Computed values

formula	system	method	remark	quadrupole coupling C_Q of ¹⁷O [MHz]	field-gradient asymmetry η
amorphous Ga-Zn oxide (Ga:Zn = 2:1)	O atom (bonded to 2 Ga and 1 Zn; 3.41 Å from the defect) at interstitial H (charge -1; as a hydroxyl; nearest metals Zn at 2.3 Å, Ga at 2.5 Å, Ga at 3.1 Å, Zn at 3.4 Å and Ga at 3.4 Å)	r²SCAN	such values missed their lab check; a learned potential made the glass; metals trap two of the electrons	4.30	0.20